amorphous HfO2 with 6.7 F per nm², reaction Ru(tmm)(CO)3 → Ru(tmm)(CO)2* + CO (Ru(tmm)(CO)3 = tricarbonyl(trimethylenemethane)ruthenium), 1.19 nm² cell by ωB97M-V//r2SCAN+rVV10 (remark: not checked against measurements; one patch of a glass that a learned potential made; the slab has a lower form) -> energy change of reaction from isolated reactants to adsorbed products 0.50 eV, reaction energy from the separated reactants to the separated products 0.66 eV, product desorption energy 0.16 eV